strontium metaniobate in #12; SevenNet-0 (machine-learned potential); minimum optical phonon frequency ω_min at the Γ point (imaginary modes negative) 97.19 cm^-1
krypton in #194; r²SCAN+D3(BJ) (remark: without LO-TO splitting); highest phonon wavenumber at q = 0 (without LO–TO splitting) 50 cm^-1
LiYSTe in #156; HISS (remark: without LO-TO splitting); highest phonon wavenumber at q = 0 (without LO–TO splitting) 385 cm^-1
Hg₂Ga₂S₃Te in #156, external pressure of 1 GPa; rVV10; D(E) averaged from about 0.2 eV below to about 0.2 eV above E_F 0.553 states/eV per atom
YTeBr in #59, biaxially strained by +1% in the (001) plane; DFT (LDA); volume per atom 32.9 Å3/atom
PtAlPb in F-43m; DFT-PBEsol; D(E) averaged from about 0.2 eV below to about 0.2 eV above E_F 0.323 states/eV per atom; average v_F 9.874 10⁵ m/s; Hill shear modulus 23.64 GPa; E_Hill 66.02 GPa; second-order elastic constant C11 146.0 GPa; second-order elastic constant C12 86.27 GPa
C54-titanium disilicide, biaxially strained by -1.6% in the (100) plane; DFT-PBEsol; bulk resistivity at room temperature 9.8 μΩ-cm; vs expt.: unstrained TiSi2 (C54, Fddd): resistivity 15 μΩ cm
VTl₂F₄ in #139, biaxially strained by +2.4% in the (001) plane; rMS-RPBEl; calculated electronic band gap 0.00 eV
Ga₅PAs₃Sb in #160; DFT-PBEsol; minimum optical phonon frequency ω_min at the Γ point (imaginary modes negative) 37.65 cm^-1
sodium hexafluorozirconate in #162; DFT-PBEsol; formation energy -3.36 eV atom⁻¹
MgHg2ZnSe4 in P-42m; DFT-PBEsol; compression modulus 53 GPa
LiZnSH in R-3m; optB88-vdW; volume per atom 14.7 Å3/atom